{"formula": "5L WS2 (AbA BcB AbA CaC AcA)", "case": "stacking order: bottom → top, anions: uppercase", "xc": "r2SCAN+rVV10", "lattice constant set equal to that of the freestanding monolayer [Å]": 3.173}
{"formula": "multilayer WSe2 with 4 layers in an AbA–CaC–BcB–CbC arrangement", "case": "stacking order: bottom → top, anions: uppercase", "xc": "DFT-LDA", "remark": "not checked against measurements", "lattice constant set equal to that of the freestanding monolayer [Å]": 3.252, "potential step ΔV (upper minus lower vacuum) [mV]": 131.6, "2D polarization Pz (+z upward, normal to the layers) [pC/m]": 1.165}